Calculated properties

When the reaction GaCl3(g) → GaCl2* + Cl* (dissociative adsorption; GaCl2 goes to the As atom and Cl to the Al atom) at two bonded surface atoms (bare Al and bare As) on pristine AlAs(110) (1.36 nm² cell) is calculated with r2SCAN+rVV10 (remark: the saddle may be that of another motion; charges from the smooth valence density), the Bader atomic charge on the reacting As centre at the saddle point is -1.43 e, the Bader atomic charge on the reacting Al centre at the saddle point is 2.10 e, the Bader atomic charge on the reacting Ga centre at the saddle point is 1.12 e and the Bader atomic charge on the reacting Cl centre at the saddle point is -0.82 e.